Simulation summary

DFT (r2SCAN) gives Fe₂PbSi (space group P4/mmm) (remark: doubtful) a lowest zone-center optical phonon frequency (negative if imaginary) of 43.00 cm⁻¹.
DFT (PBEsol) gives Pt₃PdCo₄ (space group P4mm) a lowest zone-center optical phonon frequency (negative if imaginary) of 60.93 cm⁻¹.
DFT (PBEsol) gives LaGeNbO₆ (space group P-31c) a lowest zone-center optical phonon frequency (negative if imaginary) of 74.33 cm⁻¹, a mean electronic dielectric constant ε_∞ of 4.676, a n_∞ (orientational average) of 2.163 and a birefringence (n_e − n_o) of -0.170.
DFT (r2SCAN) predicts that Lu₃InC (space group Pm-3m) has a lowest zone-center optical phonon frequency (negative if imaginary) of 92.83 cm⁻¹.
rVV10 predicts that ordered ZrI₂.₅Cl₀.₅ (space group Amm2) has a lowest zone-center optical phonon frequency (negative if imaginary) of 41.36 cm⁻¹.
PET-OMat-S (machine-learned potential) predicts that CoPdSi₄ (space group R-3m) has a lowest zone-center optical phonon frequency (negative if imaginary) of 82.11 cm⁻¹.
DFT (PBEsol) predicts that ScPtPdCu (space group Pmmm) has a lowest zone-center optical phonon frequency (negative if imaginary) of 128.1 cm⁻¹.
rev-vdW-DF2 predicts that TiNAt (space group Pmmn) has a lowest zone-center optical phonon frequency (negative if imaginary) of 39.40 cm⁻¹.
SevenNet-0 (machine-learned potential) gives a free-standing 2D crystal of NbS₂ a lowest zone-center optical phonon frequency (negative if imaginary) of 134.3 cm⁻¹.
hybrid DFT (HSE06) predicts that BaMg₂Si₂O₇ (space group C2/c) (biaxially strained by +1.5% in the (001) plane) has a lowest zone-center optical phonon frequency (negative if imaginary) of 48.17 cm⁻¹.
DFT (r2SCAN) predicts that Al₃PAs₂ (space group I-4m2) has a lowest zone-center optical phonon frequency (negative if imaginary) of 101.2 cm⁻¹.
PET-MAD-S 1.6 (machine-learned potential) gives Tl₂NbSCl₅ (space group I4mm) a lowest zone-center optical phonon frequency (negative if imaginary) of -48.38 cm⁻¹.
SevenNet-l3i5 (machine-learned potential) predicts that Ca2Si3O8 (space group C2/m) has a lowest zone-center optical phonon frequency (negative if imaginary) of 96.27 cm⁻¹.
DFT (PBEsol) predicts that Sr₄PBiSe (space group I4mm) has a lowest zone-center optical phonon frequency (negative if imaginary) of -70.32 cm⁻¹.
MACE-MPA-0 (machine-learned potential) predicts that NpAu₂Ge₂ (space group I4/mmm) (remark: not the ground state) has a lowest zone-center optical phonon frequency (negative if imaginary) of 39.11 cm⁻¹.
hybrid DFT (HSE06) gives TiZnAl (space group P6₃/mmc) a lowest zone-center optical phonon frequency (negative if imaginary) of 97.20 cm⁻¹.
SevenNet-0 (machine-learned potential) predicts that ordered LaTiHf₀.₅Zr₀.₅Pt₂ (space group C222) (remark: doubtful: it relaxed to a cell whose proportions differ from the given one's by over 8%) has a lowest zone-center optical phonon frequency (negative if imaginary) of -31.17 cm⁻¹.
PET-OMat-S (machine-learned potential) gives ordered Sn₀.₅Ge₀.₅S₀.₅Se₀.₅ (space group Pmmn) a lowest zone-center optical phonon frequency (negative if imaginary) of -73.90 cm⁻¹.
Stillinger-Weber (force field) predicts that a sheet of WMoS3Se (+2% uniaxial strain in its plane, at right angles to a shortest lattice vector) has a lowest zone-center optical phonon frequency (negative if imaginary) of 128.9 cm⁻¹.
SevenNet-l3i5 (machine-learned potential) gives ordered Hf₀.₅Ti₀.₅Pt₅ (space group C2/m) a lowest zone-center optical phonon frequency (negative if imaginary) of 57.36 cm⁻¹.
PET-OMat-S (machine-learned potential) gives Ni₆PtGe₄ (space group P3m1) a lowest zone-center optical phonon frequency (negative if imaginary) of 38.57 cm⁻¹.
r²SCAN+D3(BJ) predicts that C₁₂H₁₂N₂Te₂ (space group P-1) (external pressure of 8 GPa) has a lowest zone-center optical phonon frequency (negative if imaginary) of 65.31 cm⁻¹.
PET-OMat-S (machine-learned potential) gives ZrNbMn2Ge2 (space group P4mm) a lowest zone-center optical phonon frequency (negative if imaginary) of 106.3 cm⁻¹.
PET-OMat-S (machine-learned potential) predicts that CaCo₇O₁₂ (space group Im-3) (remark: not the ground state) has a lowest zone-center optical phonon frequency (negative if imaginary) of 120.1 cm⁻¹.
DFT (PBEsol) predicts that Mn₂FeSi (space group F-43m) (remark: doubtful) has a lowest zone-center optical phonon frequency (negative if imaginary) of 265.7 cm⁻¹.
DFT (PBEsol) gives TaPd₆Zn (space group P4/mmm) a lowest zone-center optical phonon frequency (negative if imaginary) of 108.4 cm⁻¹.
SevenNet-l3i5 (machine-learned potential) predicts that Nb₂Pt (space group I4/mcm) has a lowest zone-center optical phonon frequency (negative if imaginary) of -53.46 cm⁻¹.
MACE-MPA-0 (machine-learned potential) gives YNbS₄ (space group C2/c) a lowest zone-center optical phonon frequency (negative if imaginary) of 57.41 cm⁻¹.
MACE-MPA-0 (machine-learned potential) predicts that VMo5Ge2 (space group P-4m2) has a lowest zone-center optical phonon frequency (negative if imaginary) of 113.4 cm⁻¹.
EAM (force field) predicts that PtCu₅Co₄ (space group P3m1) has a lowest zone-center optical phonon frequency (negative if imaginary) of 27.58 cm⁻¹.
hybrid DFT (HSE06) gives ScIrPdB₂ (space group I-4m2) a lowest zone-center optical phonon frequency (negative if imaginary) of 125.3 cm⁻¹.
DFT (LDA) predicts that CaRh₃Si₂ (space group P6/mmm) has a lowest zone-center optical phonon frequency (negative if imaginary) of 91.85 cm⁻¹.